Simulation summary

Bi15AlZr16O56 (space group R-3m)
functional: hybrid DFT (HSE06)
calculated band gap including spin-orbit coupling: 3.37 eV

Cu24Ta7PSe32 (space group P-43m)
functional: HSEsol
calculated band gap including spin-orbit coupling: 2.05 eV
ρ_calc: 6.05 g/cm³
energy above the convex hull of competing phases: 18 meV/atom

strontium zinc oxide (SrZn7O8) (space group P3m1)
functional: hybrid DFT (HSE06)
calculated band gap including spin-orbit coupling: 2.67 eV
ρ_calc: 5.43 g/cm³
energy above the convex hull of competing phases: 57 meV/atom

BiSc15Ta16O64 (space group C2)
functional: hybrid DFT (HSE06)
calculated band gap including spin-orbit coupling: 4.45 eV

In8Ga16Al7SbO48 (space group C2)
functional: r2SCANh
calculated band gap including spin-orbit coupling: 1.79 eV
ρ_calc: 5.79 g/cm³
energy above the convex hull of competing phases: 66 meV/atom

Hf15SiO32 (space group P1)
functional: hybrid DFT (HSE06)
calculated band gap including spin-orbit coupling: 5.86 eV

Be15ZnSi16As32 (space group I-4)
functional: r2SCANh
calculated band gap including spin-orbit coupling: 1.67 eV
ρ_calc: 4.16 g/cm³
energy above the convex hull of competing phases: 3 meV/atom

Hf7Sn(CN2)16 (space group C2)
functional: r2SCANh
calculated band gap including spin-orbit coupling: 3.56 eV
ρ_calc: 3.72 g/cm³
energy above the convex hull of competing phases: 46 meV/atom

Zn8(TeO)(O2)7 (space group R3)
functional: r2SCANh
calculated band gap including spin-orbit coupling: 2.81 eV
ρ_calc: 5.73 g/cm³
energy above the convex hull of competing phases: 587 meV/atom

barium zinc beryllium oxide (Ba8Zn15BeO24) (space group Fmm2)
functional: r2SCANh
calculated band gap including spin-orbit coupling: 3.15 eV
ρ_calc: 6.56 g/cm³
energy above the convex hull of competing phases: 49 meV/atom

Mg15CdGa8P8N32 (space group P1)
functional: r2SCANh
calculated band gap including spin-orbit coupling: 3.79 eV
ρ_calc: 4.09 g/cm³
energy above the convex hull of competing phases: 40 meV/atom

Ag16Cd7SnSi8S32 (space group Cm)
functional: r2SCANh
calculated band gap including spin-orbit coupling: 2.15 eV
ρ_calc: 4.50 g/cm³
energy above the convex hull of competing phases: 9 meV/atom

Ba7CaPt8Te8O48 (space group P312)
functional: r2SCANh
calculated band gap including spin-orbit coupling: 3.48 eV
ρ_calc: 6.65 g/cm³
energy above the convex hull of competing phases: 10 meV/atom

NaAgGa2Al8S16 (space group I-4m2)
functional: hybrid DFT (HSE06)
calculated band gap including spin-orbit coupling: 3.17 eV
ρ_calc: 2.63 g/cm³
energy above the convex hull of competing phases: 22 meV/atom

copper gold aluminum telluride (Cu3AuAl4Te8) (space group P1)
functional: hybrid DFT (HSE06)
calculated band gap including spin-orbit coupling: 1.80 eV

LuGa3(NO2)4(NO3)16 (space group I-4)
functional: HSE06+D3
calculated band gap including spin-orbit coupling: 3.89 eV
ρ_calc: 2.43 g/cm³
energy above the convex hull of competing phases: 3 meV/atom